At the MACE-MPA-0 (machine-learned potential) level, AlGa₂SbAs₂ (P3m1) shows a shear modulus (Hill average) of 26.90 GPa, a Young's modulus (Hill average) of 69.46 GPa, an elastic constant C11 of 96.44 GPa, an elastic constant C12 of 35.98 GPa, an elastic constant C13 of 30.76 GPa and an elastic constant C33 of 111.9 GPa.